Calculated properties

With r2SCAN-D4//ωB97X-D3(BJ), we obtain for the gas-phase dissociation Ir(allyl)2 → Ir(allyl) + allyl (remark: not checked against measurements) a bond dissociation energy at 0 K of 3.62 eV. Calculations on the gas-phase reaction TiH(OiPr)3 → Ti(OiPr)2 + iPrOH with transition-state theory on ωB97M-V//PBE0-D3(BJ) (remark: not checked against measurements; the saddle lies below the separated products; unsure, as CCSD(T) disagrees; the program warned about an electronic state; the products need a change of spin) yield a log10 of the high-pressure rate constant in s⁻¹ (200 °C) of -12.5, a log10 of the high-pressure rate constant in s⁻¹ (300 °C) of -8.0 and a log10 of the high-pressure rate constant in s⁻¹ (400 °C) of -4.8. Calculations on an O atom (bonded to 1 In and 2 Zn at 1.88 to 2.15 Å) in InGaZnO4 in a low-density amorphous state at 5.53 g/cm³ (pristine structure from quench run 2) with r2SCAN with semicore states (remark: such values missed their lab check; a learned potential made the glass) yield a quadrupole coupling C_Q of ¹⁷O of 1.73 MHz. Calculations on ZnO (P63mc) at a doping level of 2.6×10²¹ cm⁻³ (6.25% substitution of Zn by Ga) (without spin-orbit coupling, periodic arrangement of neutral dopant atoms, undoped bulk r2SCAN cell dimensions) with r2SCAN (remark: not checked against measurements) yield a dopant scattering potential for electrons (rms matrix element times cell volume, between states 0.60 Å⁻¹ apart and 1.05 eV from the band edge) of 41 eV Å³. Calculations on BH3 adsorbate on the (101) surface of α-cristobalite SiO2 with a single silanol coverage of 4.9 per nm² (undissociated, 0.61 molecules/nm²) with r2SCAN+rVV10 yield a net Bader charge on the adsorbate of -0.01 e and a vacuum level shift on adsorption of 0.33 eV. With ωB97M-V/SMD//B3LYP-D4, we obtain for Ge–O bond cleavage in Ge(OH)2F-OGe(OH)3 (a cluster model of GeO2) by HF together with H3O⁺ in aqueous solution (3 extra explicit H2O, [preassociated etchant] = 1 M, associative mechanism) (remark: this method missed its lab check; no saddle was found, so a constrained structure stands in for it) an electronic energy of the third transition state relative to the separated reactants (Ge-O breaks) of -49.8 kJ/mol. Calculations on the gas-phase reaction Sn(dmamp)2 + HF → SnF(dmamp) + Hdmamp (dmamp: 1-dimethylamino-2-methyl-2-propoxo) with r2SCAN-D4//PBE0-D3(BJ) (remark: not checked against measurements) yield a reaction enthalpy at 298 K of -24.3 kJ/mol. With CCSD(T)//ωB97X-D3(BJ), we obtain for dissociative electron capture by gaseous IrHCl3 to give IrCl3 + H⁻ (remark: not checked against measurements) a thermochemical threshold energy at 0 K of 1.93 eV. Calculations on the aqueous cleavage of the Si-F bond of Si(SiH3)3-F (a cluster model of silicon after a halogen's etch) by OH⁻ (no further explicit waters, etchant at 1 mol/L, associative path) with r2SCAN-D4/SMD//B3LYP-D4 (remark: this method missed its lab check; with so few waters the separated reactants lie too high, so the etchant seems too reactive) yield a Gibbs energy of the reactant complex relative to the separated reactants (25 °C) of 16.7 kJ/mol, a Gibbs energy of the intermediate relative to the separated reactants (adduct, 25 °C) of -79.0 kJ/mol, a Gibbs energy of the second transition state relative to the separated reactants (Si-F breaks, 25 °C) of -47.5 kJ/mol and a Gibbs energy of the product complex relative to the separated reactants (25 °C) of -76.8 kJ/mol. Calculations on a Ga atom (neighbours O at 1.89, 1.91, 2.02, 2.03, 2.10 and 2.23 Å; nearest metal Ga at 2.99 Å; 2.65 Å from the defect) at interstitial H (charge +1; as a hydroxyl; nearest metals Ga at 2.5 Å, Ga at 2.6 Å, Ga at 2.6 Å, In at 2.8 Å and In at 2.9 Å) in amorphous oxide of In and Ga in the atomic ratio 2:1 with HSE06 ΔSCF on r2SCAN geometries (remark: not checked against measurements; a learned potential made the glass; without the cell's charged background, about 0.2 eV higher per unit of positive charge) yield a core-level Ga 2p binding-energy shift (relative to its element's mean in the defect-free film) of 0.28 eV. With r2SCAN+rVV10//rev-vdW-DF2, we obtain for HCl adsorbed on Ir(111) precovered with 5.8 I per nm² (1.03 nm² cell) (remark: the same calculation in rev-vdW-DF2 missed its lab check on clean surfaces) an adsorption energy (negative if bound) of -0.53 eV. With rev-vdW-DF2, we obtain for the band of the Si-N stretch of NH2 bonded to Si (mixed with the motion of the slab's own bonds; 3 modes per cell) at the reacting site before the step N-H* + Hf(NMe2)4 → N-Hf(NMe2)3* + HNMe2 on β-Si3N4(0001) with 6.0 NH2 and 6.0 NH per nm² (1.5 nm² cell) (remark: such values missed their lab check in r2SCAN+rVV10) a harmonic wavenumber (intensity-weighted mean) of 807 cm-1.